{"formula": "reaction Ni(acac)2* → Ni(acac)* + acac* on Ni/Si-terminated NiSi(111) precovered with 7.8 Ni per nm²", "case": "1.54 nm² cell, acac: acetylacetonate", "xc": "rev-vdW-DF2", "remark": "the surface itself rearranges; DFT didn't follow the whole path", "breaking Ni-O bond distance at the TS [Å]": 5.08, "abs(ν_imag) at the TS, rigid slab [cm⁻¹]": 36, "Q_ads^TS (Bader, net) [e]": -1.38, "ΔE_ZPE‡ for the forward reaction [eV]": -0.08}